DFT results

| formula | symmetry | case | method | result |
|---|---|---|---|---|
| Ti2V3Mo | #166 | - | DFT-PBEsol | average volume per atom 14.9 Å3/atom |
| Zr3Ta3Si4 | #38 | - | PET-OMat-S (machine-learned potential) | incompressibility 170 GPa |
| Al5Sb3Se3 | #25 | uniaxial [010] strain of +1.6% | SevenNet-l3i5 (machine-learned potential) | strain energy 1.185 meV/atom; uniaxial stress (+ tensile, − compressive) 0.799 GPa |
| Cs2HAuI6 | #139 | - | DFT-HSE06 | effective mass of electrons 0.73 mₑ |